Computed values

CH₃O adsorbed on Ru(0001) with an O precoverage of 9.8 nm⁻², in-plane cell area 1.02 nm² / r²SCAN+rVV10//rev-vdW-DF2 (remark: the same calculation in rev-vdW-DF2 missed its lab check on clean surfaces) / formation energy (against CH4(g), H2O(g) and H2(g)) 0.64 eV / change in adsorption energy from the clean surface (positive if weaker) 0.31 eV
trigonal Te [P3121], B on Te's site / hybrid DFT (HSE06) (remark: an unsure finite-size correction; spin-orbit coupling matters here, and is left out; a charge may not be stable; this method missed its lab check) / transition level below conduction band (-1/-3) 0.22 eV
HF₂⁻-induced splitting of the Si–N bond of the water-solvated silicon nitride cluster SiF₃-NHSiH₃, microsolvated by 6 extra waters, 1 mol/L etchant, associative route / ωB97M-V/SMD//B3LYP-D4 (remark: this method missed its lab check; rough, as its top isn't a saddle; ωB97M-V's Si-N barriers are far below those from measured etch rates) / Gibbs energy barrier at 25 °C (largest rise from the reactants or any minimum reached first) 33.3 kJ/mol / log10 of the Eyring rate per bond in s⁻¹ (25 °C, 1 mol/L of etchant) 7.0
baddeleyite-type hafnium(IV) oxide, defect pair of S incorporated on the O sublattice and Nb incorporated on the Hf sublattice, charge-state-specific ground-state geometry / hybrid DFT (HSE06) (remark: its two charges lie on unlike sites or axes; not checked against measurements) / transition level above valence band (+1/0) 3.64 eV / pressure coefficient of the transition level's height above the valence band (+1/0) 13 meV/GPa / pressure coefficient of the transition level's depth below the conduction band (+1/0) -13 meV/GPa